Calculated properties

Task: estimate the hybrid DFT (HSE06) result for interstitial O next to interstitial O in HfO2 [Pca21] (charge -1, spin 1/2, about C1 symmetry, nucleus: Hf with 7 O at 2.05 to 2.24 Å, 2.05 Å from the atom with the most spin) (remark: this charge is never the stable one; the electron may be partly the host's own; the isotropic part lacks core polarization).
Answer: hafnium-177 hyperfine interaction tensor eigenvalue closest to zero -12.1 MHz, principal component of A(¹⁷⁷Hf) with the second-largest magnitude -12.2 MHz and largest-magnitude principal value of the ¹⁷⁷Hf hyperfine tensor -13.5 MHz

Task: estimate the hybrid DFT (HSE06) result for the La_Al–Y_Al complex in α-Al₂O₃ (charge +2, spin 1, about C1 symmetry, nucleus: La with 10 O at 2.14 to 2.97 Å, part of the defect, 4.21 Å from the atom with the most spin).
Answer: net unpaired spin inside the atomic Voronoi polyhedron 0.047 electrons, l = 0 projected spin population in the atom's PAW sphere 0.005 electrons, p-projected spin magnetization within the atom's PAW sphere 0.028 electrons, d-orbital spin population in the atom's PAW sphere 0.014 electrons and N_f↑ − N_f↓ in the atom's PAW sphere 0.005 electrons

Q: What does rev-vdW-DF2 give for Al(acac)Cl2 adsorbed on Al-terminated Ni2Al3(10-11) (acac: acetylacetonate) (remark: this method missed its lab check)?
A: The E_ads (negative if bound) is -2.85 eV and the ΔE_f (vs. Al(s), CH₄(g), H₂O(g), HCl(g), H₂(g)) is -1.75 eV.

Task: estimate the rev-vdW-DF2 result for substitutional Nb at a site 4.5 Å below the Pd(111) surface.
Answer: height of the niobium atom over the uppermost atoms of the pristine surface -4.48 Å, Nb offset from the lattice site 0.03 Å, nearest-neighbor Nb–Pd distance 2.71 Å, Bader net atomic charge Q(Nb) 1.50 e and maximum atomic displacement d_max in the host 0.03 Å

Task: estimate the DFT (r2SCAN) result for an In atom (bonded to 5 O; 2.57 Å from the defect) at an O vacancy holding one H (charge +1; as H on metal; the missing O was bonded to 2 In and 1 Zn; nearest metals Zn at 1.8 Å, In at 2.1 Å, In at 2.6 Å, In at 3.7 Å and Zn at 3.8 Å) in a-InZnO (In:Zn = 2:1) (remark: such values missed their lab check, which had only other elements; a learned potential made the glass; includes a lasting rearrangement of the glass).
Answer: quadrupole coupling constant C_Q of ¹¹⁵In 280 MHz and asymmetry parameter η of the electric field gradient tensor 0.72

Q: What does optB88-vdW//rev-vdW-DF2 give for *HCHO → *CH₂ + *O on PF₃*-precovered Rh(111), 3.0 PF₃* nm⁻² (supercell area of 1.01 nm²) (remark: the same calculation in rev-vdW-DF2 missed its lab check on clean surfaces' barriers; any barrier to entering the layer is left out)?
A: The energy of the activated complex relative to the reactant in the gas phase is -0.10 eV.

Task: estimate the r²SCAN on HSE06 geometries result for the N_O–S_O complex in low quartz (SiO₂) (charge 0, spin 1/2, about C1 symmetry, nucleus: O with 2 Si at 1.61 to 1.62 Å, 2.62 Å from the atom with the most spin).
Answer: ¹⁷O quadrupolar coupling constant C_Q -4.77 MHz and net unpaired spin inside the atomic Voronoi polyhedron 0.041 electrons

Q: What does ωB97M-V/SMD//B3LYP-D4 give for Si-C bond breaking by aqueous F⁻/NH₄⁺ etchant in the Si(OH)₂F-CH₃ cluster model of low-k carbon-doped oxide (extra explicit H2O: 3, etchant: 1 mol/L, preassociated, mechanism: associative) (remark: this method missed its lab check)?
A: The gas-phase electronic term ΔE‡_gas of the Gibbs energy of activation at 25 °C is 113.7 kJ mol⁻¹, the continuum solvation contribution to the Gibbs energy of activation at 25 °C is -2.5 kJ mol⁻¹, the vibrational zero-point term in the activation Gibbs energy at T = 25 °C is 1.6 kJ mol⁻¹, the thermal enthalpy contribution to the Gibbs free energy of activation at 25 °C is -2.8 kJ mol⁻¹ and the ΔG‡ − ΔH‡ at 25 °C (entropic term, −TΔS‡) is 59.1 kJ mol⁻¹.

Task: estimate the r²SCAN-D4/SMD//B3LYP-D4 result for the cleavage of the Ta–O bond by aqueous F⁻ in the TaO(OH)₂-OTaO(OH)₂ cluster model of Ta₂O₅ (6 additional explicit H₂O, etchant at 1 mol L⁻¹, path starting with binding of the new group at the metal center) (remark: this method missed its lab check; includes the metal's uptake of water; the metal may hold too few waters; forms with a further bridge, which can be much lower, were left out).
Answer: relative free energy of the product complex (PC) at 25 °C, with the sum of the isolated reactants set to zero -103.7 kJ mol⁻¹

Task: estimate the r²SCAN+rVV10 result for a free-standing (111) film of 6 cation layers cut from polar orthorhombic (Pca21) HfO2 (polar axis c, with 1 × (OH⁻ added on the positive face and H⁺ added on the negative face), doped with 2 Al for Hf and 1 O vacancy per 45 Å² cell, dopants in the middle layers) (remark: not checked against measurements; the doped film is only metastable).
Answer: mean Δ bond vector, doped vs undoped, cation layer 1 from the positive end of the polarization 0.02 Å, mean Δ bond vector, doped vs undoped, cation layer 2 from the positive end of the polarization 0.08 Å, mean Δ bond vector, doped vs undoped, cation layer 3 from the positive end of the polarization 0.56 Å, mean Δ bond vector, doped vs undoped, cation layer 4 from the positive end of the polarization 0.53 Å, mean Δ bond vector, doped vs undoped, cation layer 5 from the positive end of the polarization 0.26 Å and mean Δ bond vector, doped vs undoped, cation layer 6 from the positive end of the polarization 0.08 Å

Q: What does r²SCAN on HSE06 geometries give for the Ca_Al–Hf_Al complex in w-AlN (charge +1, spin 1/2, about C1 symmetry, nucleus: Al with 4 N at 1.85 to 1.94 Å, 1.94 Å from the atom with the most spin) (remark: the isotropic part lacks core polarization)?
A: The ²⁷Al Fermi contact coupling A_iso is -20.0 MHz and the axial part b of the aluminum-27 hyperfine interaction (A∥ = A_iso + 2b) is 0.66 MHz.

Task: estimate the r²SCAN+rVV10 result for the reaction Se-Se + H2O → Se-OH + H-Se of one molecule with one Se-Se bond in amorphous As2Se3 (at one 2.46 Å bond picked for a low transition state, with the attacked Se bonded to 1 As and 1 Se, and the leaving Se to 1 As and 1 Se at an angle of 80° to the bond, in the product) (remark: a learned potential made the glass).
Answer: distance of the leaving Se from the Se under attack 3.79 Å, interatomic distance from the attacked Se center to the O of the reacting molecule 1.91 Å, distance between the O of the molecule and the transferred H 2.41 Å and r(leaving Se···transferred H) 1.48 Å

Q: What does DFT (r2SCAN) give for a Ga atom (bonded to 4 O; 3.51 Å from the defect) at an O vacancy holding one H (charge -1; as H on metal; the missing O was bonded to 1 In, 1 Ga and 2 Zn; nearest metals In at 1.7 Å, Zn at 2.1 Å, Zn at 2.2 Å, Ga at 2.6 Å and Ga at 3.5 Å) in amorphous indium gallium zinc oxide with an atomic ratio of In:Ga:Zn = 1:1:2 (remark: such values missed their lab check; a learned potential made the glass; metals trap two of the electrons, and in HSE06 such forms are almost never as stable as charge +1)?
A: The ⁷¹Ga quadrupolar coupling constant C_Q is 24.9 MHz and the asymmetry parameter η of the electric field gradient tensor is 0.50.

Task: estimate the r²SCAN+rVV10 result for the removal of one surface atom as CCl4(g) on diamond(111), with one H on each top C atom, after replacing 13.7 H per nm² by Cl (0.88 nm² supercell) (remark: not checked against measurements; an upper bound; its electronic state is in doubt; this coverage is unstable against its neighbours, or a lower structure was missed).
Answer: energy required for removal at the least strongly held site found, any ligands being taken from the surface 1.10 eV

Task: estimate the DFT (r2SCAN) result for ZnO (wurtzite), Ti content 4.17% of cation sites, compensating cation vacancies 4.17% of cation sites (σ = 0, Zn₄₄Ti₂O₄₈ SQS (one configuration), homogeneous P reversal, wurtzite → h-BN-like → inverted wurtzite) (remark: the same calculation in r2SCAN+rVV10 missed its lab check; real films switch at far lower fields).
Answer: E_c,int from the path's maximum slope, forward direction 11.9 MV/cm and intrinsic coercive field from the maximum slope of the switching path, backward 11.9 MV/cm

Q: What does r²SCAN+rVV10 give for an O atom (bonded to C; one of 4 alike) of intact adsorbed W(CO)6 on TiO₂(101) (anatase, clean surface) (at a coverage of 0.86/nm²)?
A: The O-C bond distance is 1.14 Å and the Δz above the uppermost heavy atom of the adsorbate-free surface is 1.6 Å.

Task: estimate the hybrid DFT (HSE06) result for the F_O–Fᵢ complex in monoclinic ZrO₂ [#14] (charge -1, spin 1/2, on the O site with 3 Zr at a mean 2.09 Å, about C1 symmetry, nucleus: Zr with 6 O at 2.13 to 2.30 Å and 2 F at 2.31 to 2.52 Å, with the most spin) (remark: hardly checked against measurements for such a metal; the orbital term is left out, and may be large; the isotropic part lacks core polarization).
Answer: b(⁹¹Zr) (axial hf coupling, A∥ = a + 2b) -15.6 MHz

Q: What does r²SCAN with half a core hole give for an O atom (of a hydroxyl; neighbours In at 2.24 Å (which has 6 O), In at 2.37 Å (6 O), In at 2.46 Å (6 O); H at 0.971 Å; 0.97 Å from the defect) at interstitial H (charge +1; as a hydroxyl; nearest metals In at 2.7 Å, Zn at 2.7 Å, In at 2.8 Å, In at 2.9 Å and In at 3.2 Å) in a-InZnO (In:Zn = 5:1) (remark: such values missed their lab check; a learned potential made the glass; includes a lasting rearrangement of the glass)?
A: The O K-edge XANES onset shift (same atom, with defect minus without) is 1.76 eV and the O K-edge absorption centroid shift relative to the same atom without the defect is 1.35 eV.

Q: What does ωB97M-V//r²SCAN+rVV10 give for the reaction Hf* + F* + CH3SH(g) → Hf(SCH3)* + HF(g) at a top Hf atom (originally bonded to 6 F; already out on the surface, 6.3 Å from its lattice site) on F-terminated m-HfO₂(1̄11) (18.3 F nm⁻²) (rebuilt surface geometry, in-plane cell area 1.31 nm²) (remark: not checked against measurements; the surface has many rebuilt forms, and lower ones may exist; the surface is metastable, as it has a lower form)?
A: The ligand uptake energy (negative = exothermic) is 0.93 eV.

Task: estimate the r²SCAN on r²SCAN+rVV10 geometries result for a surface Ga atom (bonded to 3 O, and to Cl of the adsorbate; level with the adsorbate-free surface's top heavy atom; one of 3 alike) beside reacted SiH2Cl2 (split into SiH2 (on O) and 2 × Cl (on Ga)) on bare (010) β-Ga₂O₃ (at a coverage of 0.73/nm²) (remark: the surface is metastable, as it has a lower form; other products may be lower).
Answer: ground-state Bader charge of Ga 1.82 e, final-state Bader charge of Ga, including the core-hole charge 2.19 e and range (max − min) of Ga 2p3/2 shifts over like atoms in the initial-state approximation 0.57 eV

Q: What does hybrid DFT (HSE06) give for the Mg_B–Hᵢ complex in zincblende BN (charge +1, spin 1/2, about Cs symmetry, nucleus: B with 4 N at 1.52 to 1.57 Å, 1.52 Å from the atom with the most spin, mean of 2 alike) (remark: probably depends on the cell's size; in a test radical the isotropic part was over 25% off the all-electron value)?
A: The smallest-magnitude principal value of the ¹¹B hyperfine tensor is -12.2 MHz, the intermediate-magnitude principal value of the ¹¹B hyperfine tensor is -15.4 MHz, the largest-magnitude principal value of the ¹¹B hyperfine tensor is -17.6 MHz and the core-polarization contribution to the ¹¹B isotropic hyperfine coupling constant is 0.48 MHz.

Task: estimate the r²SCAN+rVV10 result for W(CO)₆ adsorbed on H-terminated Si(110), with one H on each top Si atom (coverage 0.80 × 10¹⁴ cm⁻², molecular state) (remark: not checked against measurements).
Answer: adsorption energy E_ads (negative = exothermic) -0.34 eV

Task: estimate the PBEsol on HSE06+D3(BJ) geometries result for an O dangling bond (backed by two Al) (charge -1; 1.6 Å into the amorphous Al2O3 from the interface; nearest its centre are O at 0.0 Å, Al at 1.7 Å and Al at 1.7 Å) in a stack of amorphous Al2O3 on monolayer MoS2 (remark: atoms' shifts narrowly missed their lab check; one small model of the interface).
Answer: initial-state O 1s binding energy shift due to the defect, for a single atom 3.1 Å from the defect centre -0.57 eV, initial-state S 2p binding energy shift due to the defect, for a single atom 3.1 Å from the defect centre -0.32 eV, initial-state O 1s binding energy shift due to the defect, for a single atom 3.2 Å from the defect centre -0.59 eV, initial-state O 1s binding energy shift due to the defect, for a single atom 3.7 Å from the defect centre -0.29 eV, initial-state Al 2p BE shift due to the defect for the atom with the lower of 2 distinct values 3.8 Å from its center -0.48 eV and defect-induced Al 2p core-level binding energy shift (initial-state approximation, single atom at 3.8 Å from the defect centre, higher-valued of 2 groups there) -0.32 eV

Task: estimate the r²SCAN+rVV10 result for CoCp(CO)2 adsorbed on bare In0.5Ga0.5As(110) (coverage 0.69 × 10¹⁴ cm⁻², molecular state) (remark: this method missed its lab check; the alloy is an ordered stand-in).
Answer: adsorption energy E_ads (negative = exothermic) -0.96 eV

Task: estimate the ωB97X-D3(BJ) result for the gas-phase abstraction Cu(P(CH3)3)(acac) + CH3 → Cu(P(CH2)(CH3)2)(acac) + CH4 (acac: acetylacetonate).
Answer: r(C–H) of the reacting bond in the first reactant 1.10 Å, C-H Mayer BO (reacting bond, reactant 1) 0.94, Hirshfeld partial charge on the Cu atom of the first reactant 0.29 e and Hirshfeld charge of the reaction-site C atom in the first reactant -0.17 e

Q: What does ωB97M-V//ωB97X-D3(BJ) give for the encounter complex in the gas-phase protolytic reaction of TaBr₅ with CH₃CH₂OH yielding Ta(CH₃CH₂O)Br₄ and HBr (2S+1 = 1) (remark: not checked against measurements)?
A: The ΔH(298 K) relative to separated reactants is -91.5 kJ mol⁻¹.

Task: estimate the optB88-vdW on rev-vdW-DF2 geometries result for an ordered monolayer of the thiol C8H18S (R-SH → RS* + ½ H2, R = octyl) on pristine Re(0001) (1-molecule cell, 5.08 molecules/nm²) (remark: this kind of calculation missed its lab check; such changes were mostly too negative; noisy by about 0.05 eV).
Answer: Φ_coated − Φ_uncoated -1.67 eV

Task: estimate the r²SCAN+rVV10 result for the reaction C-C + HBr → C-Br + H-C of one molecule with one C-C bond in hydrogenated amorphous carbon (a-C:H, 36 at.% H, C₉₆H₅₄ cell) (at a representative 1.57 Å bond whose attacked C binds 1 H and 3 C and whose leaving C binds 4 C at 98°, 104° and 121° to the bond) (remark: the glass is a bond-switching model; the highest of 2 saddles; rough, as the saddle's unstable mode wasn't resolved; the product is barely a minimum).
Answer: ΔE_ZPE at the TS (vs. free gas + empty glass) 0.16 eV

Task: estimate the r²SCAN ΔSCF result for Cl on Se's site next to a vacancy of Zn in zinc-blende ZnSe [F-43m] (charge -1, atom: Cl with 3 Zn at 2.47 to 2.48 Å, part of the defect) (remark: such values missed their lab check, which had only other elements).
Answer: Cl 2p core-level binding energy shift relative to substitutional Cl on the Se site in charge state +1 -0.79 eV, initial-state contribution to the Cl 2p core-level shift relative to substitutional Cl on the Se site in charge state +1 -0.92 eV and final-state relaxation contribution to the Cl 2p BE shift (reference: Cl on the Se sublattice at charge +1) 0.13 eV

Q: What does rev-vdW-DF2 give for Pd in place of one Co atom 3.8 Å below the Si-terminated CoSi2(111) surface?
A: The height of the palladium atom over the uppermost atoms of the pristine surface is -3.71 Å, the Pd offset from the lattice site is 0.07 Å, the nearest-neighbor Pd–Si distance is 2.46 Å, the Bader net atomic charge Q(Pd) is -1.33 e and the maximum atomic displacement d_max in the host is 0.26 Å.

Q: What does HSE06-D3(BJ)//r²SCAN+rVV10 give for the ligand transfer F* + SiCl3(CH3) → Cl* + SiFCl2(CH3), which hands Cl to a top Zn atom (originally bonded to 5 F) on ZnF₂ (110) surface (1.65 nm² supercell) (remark: not checked against measurements)?
A: The pre-reaction adsorption energy, negative for a bound state is -0.94 eV, the energy change of reaction, separated reactants to products after desorption is -0.72 eV, the reaction energy from the separated reactants to the adsorbed products, before desorption is -1.17 eV and the ΔE_des of the gaseous product is 0.46 eV.

Task: estimate the hybrid DFT (HSE06) result for Niᵢ in rhombohedral Bi₂Se₃ [#166] (remark: a lower state may be missing; spin-orbit coupling matters here, and is left out; less sure for a partly filled d or f shell; this method missed its lab check).
Answer: trap level E_t − E_v (+1/+2) 0.64 eV and trap depth E_c − E_t (+1/+2) 0.20 eV